| Crystal | Space group | Case | Functional | Remark | Result |
|---|---|---|---|---|---|
| 4H-SiC | - | niobium replacing silicon, charge-state-specific ground-state geometry | HSE06 hybrid DFT | not checked against measurements | formation enthalpy change ΔHf of the defect (q = +1, EF = E_VBM) at -1.5% hydrostatic volumetric strain 154 meV; formation enthalpy change ΔHf of the defect (q = +1, EF = E_VBM) at +1.5% hydrostatic volumetric strain -149 meV; ΔE_form (-2% biaxial strain, (001) plane, q = +1, EF at VBM) 525 meV; ΔE_form (+2% biaxial strain, (001) plane, q = +1, EF at VBM) -372 meV; change in defect formation energy at -1% strain under uniaxial stress along [100] for charge state +1, most favorable orientation, Fermi level at the VBM 154 meV; change in defect formation energy at +1% strain under uniaxial stress along [100] for charge state +1, most favorable orientation, Fermi level at the VBM -58 meV |
| luzonite Ga3AlAs4 | P-43m | Ni on Ga's site, an ordered alloy | r²SCAN with HSE06 band edges | unreliable, as a larger cell changes the relaxation energy greatly; this method missed its lab check on levels | relaxation energy for electron capture in charge state 0 0.16 eV; mean energy of the phonons coupled to electron capture by a center of charge 0 24 meV |
| RhCl3* + H* → RhCl2* + HCl* on Rh(111) predosed to 11.9 H per nm² | - | simulation cell of 1.01 nm² in the surface plane | r²SCAN+rVV10//rev-vdW-DF2 | the same calculation in rev-vdW-DF2 missed its lab check on clean surfaces' barriers; the barrier may be too high, as the path starts above the reactants' lowest state; the barrier may be too low, as DFT didn't follow the whole path; DFT didn't follow the whole path; the slab's lower magnetic state isn't used | reaction barrier referenced to the separately adsorbed reactants 1.70 eV |
| (101)-oriented anatase TiO2 with a clean surface | - | reaction SiCl3* → SiCl2* + Cl* (further dissociation; following Si2Cl6 → SiCl3* + SiCl3*; the grafted Si is bonded to one O of the surface; SiCl3 = trichlorosilyl), 1.16 nm² slab cell | r²SCAN+rVV10 | other bonds change too | bond distance of the new Cl-Ti bond in the product state 2.26 Å; bond distance of the new Si-O bond in the product state 1.64 Å |
| amorphous In2O3 | - | In atom (bonded to 6 O at 2.09 to 2.37 Å) (the lower in coupling of 2 such), defect-free, quenched sample 7 | LAK on r²SCAN geometries | such values missed their lab check, which had only other elements; a learned potential made the glass | C_Q (e²qQ/h) of ¹¹⁵In -236 MHz |
| Ta2N | P-31m | interstitial S, S takes a site of N and pushes that atom out, under 1 bar each of H2S and H2, if no compound forms | PBEsol on rescaled r²SCAN geometries | not checked against measurements; the lowest interstitial has a host atom off its site, which may take a high barrier to reach; in the undisturbed crystal it would dissolve less, bind to vacancies more strongly and perhaps move faster | log10 of the equilibrium concentration of dissolved S in atoms per host atom at 100 °C -39.5; log10 of the equilibrium concentration of dissolved S in atoms per host atom at 400 °C -23.3; log10 of the equilibrium concentration of dissolved S in atoms per host atom at 800 °C -15.6 |
| a single Na adatom on Ti(0001) | - | - | transition-state theory on PBEsol | the same calculation in r2SCAN+rVV10 missed its lab check on barriers; a barrier under about 0.01 eV isn't resolved; the program warned about an electronic state; the prefactor is assumed, and may be tenfold off; only a scale, as the barrier is under 3 kT | k_hop per path along the easiest direction (T = 25 °C) 5.5e+12 s⁻¹; k_hop per path along the easiest direction (T = 100 °C) 7.1e+12 s⁻¹; k_hop per path along the easiest direction (T = 250 °C) 1e+13 s⁻¹; k_hop per path along the easiest direction (T = 400 °C) 1.3e+13 s⁻¹ |
| reaction 2 Ni(acac)2(g) + 7 AlI3(g) + 13/2 H2(g) → Ni2Al3(s) + 4 Al(acac)I2(g) + 13 HI(g) | - | acac: acetylacetonate | r²SCAN+rVV10//rev-vdW-DF2 | this method missed its lab check, putting depositions too far uphill | ΔE_rxn (electronic) -0.63 eV; thermodynamic driving force as ΔG of reaction at 200 °C, each gas at 1 bar -1.72 eV; thermodynamic driving force as ΔG of reaction at 300 °C, each gas at 1 bar -1.90 eV; thermodynamic driving force as ΔG of reaction at 400 °C, each gas at 1 bar -2.09 eV |
| ordered Ga0.5Al0.5Sb | P-4m2, no. 115 | ruthenium replacing aluminum, ordered alloy | DD-RSH-CAM | - | zero-phonon line (ZPL) for hole capture at q = -1 0.68 eV; Franck-Condon shift dFC for capture of a hole by a center of charge -1 0.15 eV; ⟨ħω⟩ (h⁺ capture, initial q = -1) 16 meV; lower limit of the Huang-Rhys parameter for hole capture at q = -1 9.5; classical barrier height Eb for nonradiative h⁺ capture at q = -1 0.45 eV; luminescence band maximum for radiative capture of a hole by the defect with charge -1 0.53 eV |
| 6-cation-layer (100) free-standing slab of ZnO in the body-centred tetragonal (P42/mnm) phase | - | 2×1 slab supercell, top and bottom each binding 4 H2O per 36 Å² cell, (hkl) in the 5.5 × 5.5 × 3.3 Å setting | LDA on r²SCAN+rVV10 geometries | not checked against measurements | E − E(bulk P63mc wurtzite + free H2O) at 0 K -211.3 meV per cation; parent bulk energy referenced to wurtzite (P63mc) 73.0 meV per cation |
| zinc-blende BN | - | silver in an interstitial position, in the lowest-lying minimum on its diffusion path | HSE06 hybrid DFT | not checked against measurements | lowest of the three principal elastic dipole components, charge +1, Fermi level pinned to the VBM (positive = lattice dilation) 45.3 eV; intermediate principal double-force moment of the defect (elastic dipole, positive = expansive), charge +1, Fermi level at the top of the valence band 59.7 eV; highest principal component of the elastic dipole tensor, P_max (charge state +1, Fermi level at the valence band maximum, positive for expansion of the host) 59.7 eV |
| rs-GaN with 25 cation% Zn and 25 cation% Sn | - | σ = 0, single SQS configuration, Ga24Zn12Sn12N48 | HSE06 on r²SCAN+rVV10 geometries | not checked against measurements | valence-band-edge shift from the wurtzite phase, referenced to the anions -0.49 eV; CBM offset from the wurtzite phase with alignment at the anions 0.30 eV |
| HfB2 | P6/mmm, no. 191 | rhodium replacing hafnium | r2SCAN meta-GGA | not checked against measurements; may not be converged with the cell's size | dissolution energy of Rh with elemental bulk Rh and Hf as reference states 4.87 eV |
| GaSb-I | - | gadolinium replacing gallium | HSE06 hybrid DFT | - | closest gadolinium–antimony distance, charge state 0 2.94 Å; off-center distance of the Gd dopant, charge state 0 2.22 Å |
| the aqueous cleavage of the Ge-Ge bond of Ge(SiH3)2(OH)-GeH3 (a cluster model of SiGe) by HF2⁻ | - | 3 further explicit waters, etchant at 1 mol/L, direct path with no adduct | ωB97M-V/SMD//B3LYP-D4 | this method missed its lab check | ΔG of the intermediate vs. separated reactants (bond broken, new group bound to the center, 25 °C) 115.8 kJ/mol; relative Gibbs energy of TS2 (hydrogen transfer, 25 °C, separated reactants as zero) 125.8 kJ/mol; ΔG of the product complex vs. separated reactants (25 °C) 7.2 kJ/mol |
| single Ag-for-Si substitution 4.5 Å deep in the Mo/Si-terminated (110) slab of tetragonal MoSi2 | - | - | BEEF-vdW on rescaled rev-vdW-DF2 geometries | the same calculation in rev-vdW-DF2 missed its lab check on pure metals; run without spin, though it may be magnetic | E_sub (Ag replacing Si, solid Ag and Si as references) 3.30 eV |
| tetragonal (P42/nmc) HfO2 co-doped with 6.25 at.% Sc and 6.25 at.% V (cation basis) | - | σ = 0, single SQS configuration, Hf28Sc2V2O64 | HSE06 on r²SCAN+rVV10 geometries | not checked against measurements; the tetragonal cell is distorted, and is tetragonal only on average | energy of the highest filled state with respect to the polar Pca2_1 phase's, with the anions as the alignment reference -0.12 eV; anion-aligned conduction band edge, with the polar Pca21 phase's conduction band edge as zero 0.62 eV |
| N2(a) → 2 N(a) step on a NiAl(100) slab with Al termination | - | - | harmonic transition-state theory on optB88-vdW//rev-vdW-DF2 | the same calculation in rev-vdW-DF2 missed its lab check on barriers | log10(kf/s⁻¹) at 200 °C 4.6; log10(kf/s⁻¹) at 300 °C 6.1; log10(kf/s⁻¹) at 400 °C 7.1; lg(k_rev/s⁻¹) at 300 °C, site-normalised, unit coverages -12.6; log10 γ at 300 °C, γ = reaction probability per gas-surface collision -1.3 |
| α-Al2O3 | R-3c, no. 167 | carbon replacing aluminum paired with zirconium replacing aluminum, charge +1, spin 1/2, about C3 symmetry, nucleus: O with 4 Al at 1.84 to 2.00 Å, 3.86 Å from the atom with the most spin, mean of 3 alike | r²SCAN on HSE06 geometries | this charge is never the stable one | oxygen-17 quadrupole coupling constant (QCC) 2.54 MHz; integrated spin magnetization in the atom's Voronoi volume 0.005 electrons |
| 1.3×10²¹ cm⁻³ Be-doped SiC (polytype 4H, P63mc, C-site dopant fraction 2.78%) | - | ordered neutral k-site dopants, 4 Si neighbors, undoped-host lattice (r2SCAN), site sym. 3m, w/o SOC | TASK on r²SCAN geometries | not checked against measurements; another form is close in energy, and other methods may prefer it; one dopant per cell can't show mixed charge states | free-carrier-to-dopant ratio n_free/N_dop (carriers in host bands) 0.00 |
| amorphous InZnO_x (In/Zn = 1/5) | - | O atom (bonded to 2 In and 2 Zn; 3.90 Å from the defect) at interstitial H (charge +1; as a hydroxyl; nearest metals Zn at 2.4 Å, Zn at 2.4 Å, Zn at 2.5 Å, In at 2.7 Å and Zn at 2.7 Å) | r2SCAN meta-GGA | such values missed their lab check; a learned potential made the glass | ¹⁷O NMR quadrupolar coupling parameter C_Q 4.73 MHz; EFG asymmetry parameter η 0.55 |
| hafnon (HfSiO4) | - | silicon on the hafnium site paired with a hafnium monovacancy, charge 0, spin 1, about C1 symmetry, nucleus: Si with 4 O at 1.61 to 1.70 Å, 1.7 Å from the atom with the most spin | PBEsol on HSE06 geometries | the isotropic part lacks core polarization | A_iso(²⁹Si) 13.8 MHz; anisotropic part b of the silicon-29 hyperfine interaction (where A∥ = a + 2b) -0.38 MHz |
| N adlayer on the Ir(100) surface | - | simulation cell of 1.19 nm² in the surface plane | harmonic free energies on optB88-vdW//rev-vdW-DF2 | rough, and ignores reactions | equilibrium coverage at 200 °C and 10 Pa N2 0.0 per nm²; equilibrium coverage at 300 °C and 10 Pa N2 0.0 per nm²; equilibrium coverage at 400 °C and 10 Pa N2 0.0 per nm² |
| interstitial H at the interface between SiO2 and Si0.75Ge0.25(110) strained to the Si lattice | - | depth 9.4 Å in Si0.75Ge0.25 from interface 2, 1 Ge + 1 Si neighbours for q = +1, 1 Si for q = -1 | HSE06 hybrid DFT | one site in one model; a metastable level; includes a wider rearrangement of the stack; this method missed its lab check | trap energy ET − Ev in Si0.75Ge0.25 band-edge reference, vertical transition +1 → 0 0.80 eV; ionic relaxation energy in charge state 0 after a vertical transition from charge state +1 0.09 eV; trap energy ET − Ev in Si0.75Ge0.25 band-edge reference, vertical transition 0 → +1 0.63 eV; ionic relaxation energy in charge state +1 after a vertical transition from charge state 0 0.08 eV; mass-weighted distortion ΔQ (+1/0) 1.6 amu^½ Å |
| clean GaN(10-10) | - | band of the antisymmetric Ga-N stretch of NH bonded to three Ga (2 modes per cell) at the reacting site after the step H2O(g) → OH* + H* (at two bonded surface atoms (bare Ga and bare N)), 1.3 nm² cell | r²SCAN+rVV10 | the product may have lower forms | bond length averaged over the stretching bonds 1.946 Å; Cartesian IFC between the bonded atoms in the bond direction 8.9 eV/Å² |
| amorphous GaZnO_x (Ga/Zn = 5/1) | - | O atom (neighbours Ga at 1.84 Å (which has 4 O), Ga at 1.91 Å (5 O), Ga at 2.03 Å (5 O)), no defects, quench #4, broadening = 1 eV, energy calibrated to expt. ZnO peak | LAK with a full core hole on r²SCAN geometries | such values missed their lab check; a learned potential made the glass | O K-edge absorption threshold (taken at a cross-section of 0.25 Mb) 532.50 eV; center of mass of the O K-edge XAS spectrum between 528 and 548 eV 538.75 eV; location of the 1st of 2 maxima in the O K-edge absorption cross-section 534.8 eV; energy position of oxygen K-edge XANES peak 2 of 2 541.4 eV |
| diffusion of the pair of substitutional Co and a vacancy on Cu sites along the (112)[1-10] symmetric tilt grain boundary in θ-CuAl2 | - | - | DFT (PBEsol) | not checked against measurements | defect segregation energy with respect to bulk CuAl2 (negative = bound) -1.19 eV |
| the reaction Al(C2H5)2* + ZrBr4* → Al(C2H5)2Br* + ZrBr3* on Al-terminated D023-ZrAl3(110) | - | - | harmonic transition-state theory on r²SCAN+rVV10//rev-vdW-DF2 | the same calculation in rev-vdW-DF2 missed its lab check on barriers; a reactant or product has no intact minimum | lg(k_rev/s⁻¹) at 300 °C, site-normalised, unit coverages 11.0 |
| ordered AlSb0.125As0.875 | F-43m, no. 216 | magnesium replacing aluminum, ordered alloy, 16e Wyckoff site, As3Sb1 coordination, average bond length 2.49 Å, chemical potentials of the pure elements | HSE06 hybrid DFT | not checked against measurements | formation energy for EF in the middle of the band gap 0.60 eV; equilibrium charge state for a mid-gap Fermi level -1 e; energy of formation for net charge 0 with the electron chemical potential at the VBM 1.05 eV; energy of formation for net charge -1 with the electron chemical potential at the VBM 1.44 eV |
| gas-phase formation of PtBrCl(CO)2 and HCl from PtCl2(CO)2 and HBr by protonolysis | - | - | PBE0-D3(BJ)//ωB97X-D3(BJ) | the same calculation in ωB97M-V missed its lab check on transition metals' reaction enthalpies | ΔHr(T = 298 K) -21.7 kJ/mol |
| Si0.5Ge0.5(100) with dimer Si sites terminated by OH and dimer Ge sites by H, in a side-to-side alternating pattern along the row | - | reaction O-H* + AlMe3 → O-AlMe2* + CH4 (first ligand exchange), 1.22 nm² slab cell | transition-state theory on ωB97M-V//r²SCAN+rVV10 | r2SCAN+rVV10 missed its lab check on barriers; one random arrangement of the alloy | log10 of the gas-surface reaction rate in s⁻¹ per free site at a reactant gas pressure of 1 Torr and 400 °C 4.2; base-10 logarithm of the rate constant (s⁻¹) at 100 °C, with the adsorbed state as the initial state 4.5; base-10 logarithm of the rate constant (s⁻¹) at 200 °C, with the adsorbed state as the initial state 6.3; base-10 logarithm of the rate constant (s⁻¹) at 300 °C, with the adsorbed state as the initial state 7.6; base-10 logarithm of the rate constant (s⁻¹) at 400 °C, with the adsorbed state as the initial state 8.4 |
| breaking of the Si-Ge bond in a cluster model of SiGe, SiH2(GeH3)-GeH3, on reaction with HF in the aqueous phase | - | associative pathway, 6 additional explicit waters, etchant concentration 1 mol/L | r²SCAN-D4/SMD//B3LYP-D4 | this method missed its lab check; the change with temperature is unreliable; rough, as its top isn't a saddle; ωB97M-V's barriers for Ge and SiGe are far above those from measured etch rates | common logarithm of the transition-state theory (TST) rate per bond per second in 1 molar etchant at 80 °C -1.9 |